Simulation summary

formula; system; method; remark; result
the gas-phase reaction SnH3(NEtMe) → SnH3(NHMe) + C2H4; -; transition-state theory on CCSD(T)//PBE0-D3(BJ); not checked against measurements; "lg(k∞/s⁻¹) at T = 200 °C -15.5; lg(k∞/s⁻¹) at T = 300 °C -10.5; lg(k∞/s⁻¹) at T = 400 °C -6.9"
polar orthorhombic (Pca21) ZrO2 with Ge on 6.25% of the cation sites; (001) film at -2% biaxial strain, one quasi-random Zr30Ge2O64 cell, uniform polarization reversal with the polar and spacer layers swapping roles; LDA; "the same calculation in r2SCAN+rVV10 missed its lab check; real films switch at far lower fields"; "intrinsic Ec from the steepest slope of the path (forward) 7.8 MV/cm; intrinsic Ec from the steepest slope of the path (backward) 7.8 MV/cm"
amorphous In2O3; "O atom (bonded to 3 In; 2.55 Å from the defect) at an O vacancy holding two H (charge +2; as one H on metal and a hydroxyl; the missing O was bonded to 4 In; nearest metals In at 1.9 Å, In at 2.2 Å, In at 2.3 Å, In at 2.5 Å and In at 3.7 Å)"; r²SCAN; "not checked against measurements; a learned potential made the glass; without the cell's charged background, about 0.2 eV higher per unit of positive charge; with the core hole its sign may differ"; "initial-state ΔBE(O 1s) vs. the O mean in the defect-free film -0.11 eV; O 1s binding energy shift in the initial-state approximation, relative to the same atom without the defect 0.18 eV"
scandium-doped wurtzite GaN (33.3% of cation sites) with dopants filling consecutive basal planes in turn; unstrained single-domain Ga32Sc16N48 supercell; r²SCAN; not checked against measurements; "stress-form piezoelectric constant (e33) 0.92 C/m2; stress-form piezoelectric constant (e31) -0.34 C/m2; stress-form piezoelectric constant (e15) -0.35 C/m2; effective piezoelectric stress coefficient e31,f of a clamped film -0.70 C/m2"
non-crystalline In–Ga–Zn oxide with [In]:[Ga]:[Zn] = 3:1:2; "Ga atom (neighbours O at 1.89, 1.90, 1.91 and 1.96 Å; H at 1.68 Å; nearest metal Zn at 3.04 Å; 1.68 Å from the defect) at interstitial H (charge -1; as H on metal; nearest metals Ga at 1.7 Å, In at 1.9 Å, Zn at 2.2 Å, Ga at 3.0 Å and In at 3.4 Å)"; HSE06 on r²SCAN geometries; "such values missed their lab check; a learned potential made the glass; the structure isn't a minimum in HSE06; usually not the lowest form at this charge"; "C_Q(⁷¹Ga) 8.0 MHz; η (EFG) 0.66"
OH-terminated amorphous SiO2 (4.1 OH nm⁻²); "reaction O-H* + HfCl4 → O-HfCl3* + HCl at a full inhibitor layer of acetic acid (bound by AcOH + OH* → C2H3O2* + H2O; 3.4 per nm²), A = 1.45 nm² per cell"; r²SCAN+rVV10; "one patch of a glass that a learned potential made; the slab has a lower form"; "atoms-in-molecules (AIM) charge of the reacting O atom at the transition state -1.51 e; atoms-in-molecules (AIM) charge of the reacting H atom at the transition state 0.46 e; atoms-in-molecules (AIM) charge of the reacting Hf atom at the transition state 2.55 e; atoms-in-molecules (AIM) charge of the reacting Cl atom at the transition state -0.47 e"
skutterudite SrRu4Sb12; r2SCAN-relaxed structure; HSE06 + Boltzmann transport with a constant mean free path; "the same calculation in r2SCAN missed its lab check; may not be converged"; ordinary low-field Hall coefficient RH at 295 K (negative for electrons) 33.2 ×10⁻¹⁰ m³/C
gaseous TeO2(OH)⁻; singlet, anion of: hydroxodioxotellurium; ωB97X-D3(BJ); -; "Hirshfeld charge q(Te) 0.42 e; q_Hirshfeld of each terminal O on the central Te -0.57 e; hydroxo ligand Hirshfeld charge q(OH) -0.27 e"